Calculated properties

crystal & system & functional & remark & total spin magnetization in charge state 0 [μ_B] & minimum bond length at the As atom (As–O bond), charge state 0 [Å] & IAO charge of the As atom, charge state 0 [e] & max. Hirshfeld spin per atom (C, q = 0) [μ_B] \\
\hline
As on Si's site near the interface of SiO2 on the polar faces of 4H-SiC & 2.5 Å into the amorphous SiO2 from interface 2, the C face, (000-1), of 4H-SiC against SiO2, at a site bonded to 1 C + 3 O & HSE06 hybrid DFT & one site in one model & 1 & 1.751 & 1.34 & 0.59 \\